First-principles data

* Mo(110), with half a layer of O in threefold hollows (2×1), Al atom (bonded to 3 Cl, and to O of the surface) of intact adsorbed AlCl3, coverage 0.89 per nm²: r2SCAN ΔSCF on r2SCAN+rVV10 geometries (remark: its lab check passed, but had no case like this; its calibration, in a metal, may not carry over; at best metastable, as a reacted form is lower) Al 2p3/2 core-level binding energy relative to EF (calibrated against one experimental peak) 75.11 eV
* reaction AsCl2(NCO)(g) + e⁻ → AsCl(NCO)⁺(g) + Cl(g) + 2e⁻: r2SCAN-D4//ωB97X-D3(BJ) (remark: not checked against measurements) thermochemical onset at 0 K 11.55 eV
* 4H-SiC (P63mc), Co on C's site, 4H polytype, quasi-cubic (k) C site, charge -1, Co relaxed off the site, like an interstitial beside a vacancy, no free-carrier scattering, 1e20 defects/cm³: PBEsol (partly with r2SCAN force constants) + T-matrix and Boltzmann transport (remark: the same calculation in r2SCAN missed its lab check on dopants that give free carriers; from a small supercell, whose images affect the defect strongly) mean rate of pure mass-difference scattering of phonons by defects at 2 THz 0.26 ns⁻¹, mean rate of pure mass-difference scattering of phonons by defects at 3 THz 1.6 ns⁻¹, mean rate of pure mass-difference scattering of phonons by defects at 4 THz 7.0 ns⁻¹, mean rate of pure mass-difference scattering of phonons by defects at 6 THz 100 ns⁻¹, mean rate of pure mass-difference scattering of phonons by defects at 8 THz 93 ns⁻¹, mean rate of pure mass-difference scattering of phonons by defects at 12 THz 50 ns⁻¹
* borosilicate glass with a 4:15 molar ratio of boron to silicon (model composition Si30B8O72), reaction Si-O + HF → Si-F + H-O of one molecule with one Si-O bond, at the bond with the lowest transition state found: r2SCAN+rVV10 (remark: barely checked against measurements; the glass is a bond-switching model; probably about 0.2 eV too low, to judge by coupled cluster on molecules) Ea (from the molecule's lowest state next to the bond) 1.10 eV